DFT results

formula, space group, theory, result
C₁₃H₁₁NO₄, P1̄, r²SCAN+rVV10, elastic stiffness constant C45 -6.3 GPa; elastic stiffness constant C46 -1.3 GPa; elastic stiffness constant C56 -2.0 GPa
Fe2CuZn, Cmm2, r²SCAN, absolute value of the nuclear quadrupole coupling constant of zinc 7.53 MHz; highest Zn NQR frequency 2.04 MHz
Ba₆CuAu₃, P2₁/m, r²SCAN, average Ba Bader charge 0.95 e; average Cu Bader charge -1.16 e; average Au Bader charge -1.51 e
Ba3InBi3, P63/m, r²SCAN+rVV10, conduction-band effective mass 0.38 m_0
CH₇F₅N₄Zr, Pnma, r²SCAN+rVV10, nearest-neighbour bond length d(N–H) 1.01 Å; nearest-neighbour bond length d(C–N) 1.33 Å; nearest-neighbour bond length d(H–F) 1.84 Å; nearest-neighbour bond length d(Zr–F) 1.97 Å
Ti₆Fe₅Zn, Immm, r²SCAN, N(EF) 0.62 per eV per atom
CsAuTe₃, C2/c, r²SCAN+rVV10, band gap pressure coefficient -158 meV/GPa; calculated ∂Eg/∂(ln V) 2.75 eV; inverse volume compressibility 17.4 GPa
Y₂NiIrAl₄, Amm2, r²SCAN, average volume of yttrium atoms by Bader partitioning 15.9 Å³; average volume of nickel atoms by Bader partitioning 27.0 Å³; average volume of iridium atoms by Bader partitioning 37.0 Å³; average volume of aluminum atoms by Bader partitioning 12.8 Å³
Li₃ScI₆, C2, r²SCAN+rVV10 shifted to the HSE06 gap, refractive index at 589 nm nearly normal to the ab plane 2.17; refractive index at 589 nm for light polarized at 4° to a 2.19; refractive index nb at 589 nm 2.19
La₂Cu₂Al₃, C2/m, r²SCAN, elastic shear modulus 40.8 GPa; Young modulus 104 GPa; Poisson's ratio (μ) 0.27; crystal density 5.56 g/cm³; inverse volume compressibility 76.7 GPa; universal anisotropy factor AU 0.45
Na₂SrP₄O₁₂, P4/nbm, r²SCAN, n(P 3p) per atom summed over filled states 1.1; centre of gravity of the occupied P 3p states with respect to the top of the valence band -5.38 eV; n(O 2p) per atom summed over filled states 5.0; centre of gravity of the occupied O 2p states with respect to the top of the valence band -2.55 eV
ordered Mg₀.₈Zn₀.₂In, P4/mmm, r²SCAN, colour parameter L* 95; color coordinate a* -1; b* value 1; C*ab 2